Computed values

crystal & case & theory & remark & result \\
\hline
gaseous c-C5H10 & name: cyclopentane & binary-encounter-Bethe (BEB) theory on G0W0 levels//ωB97X-D3(BJ) & not checked against measurements & total EI cross section (100 eV) 13.8 Å²; total EI cross section (200 eV) 10.8 Å²; total EI cross section (500 eV) 6.27 Å²; total EI cross section (1000 eV) 3.79 Å² \\
initially bare α-Al2O3(1-102), after adsorbing 0.8 HF per nm² & 1.22 nm² cell & r2SCAN+rVV10 & from a provisional projection & mean H-O ICOHP for added H bonded to 1 O -9.10 eV; mean H-O bond order (ICOBI) for added H bonded to 1 O 0.72 \\